DFT results

Ga replacing Hf near the interface of an amorphous HfO₂ layer on amorphous In₃GaZn₂O₈, layer: amorphous In₃GaZn₂O₈, distance from interface 1: 0.1 Å, bonded atoms: 6 O
functional: HSE06
remark: one site in one model; a metastable level; the glass itself may hold the carrier; this method missed its lab check; includes rebonding
vertical charge transition level above the VBM of amorphous In₃GaZn₂O₈ (charge 0 → -1): 2.71 eV
E_rel (q: 0 → -1, after the vertical transition): 1.78 eV
mass-weighted structural difference between the equilibrium geometries in charge states 0 and -1: 8.9 amu^½ Å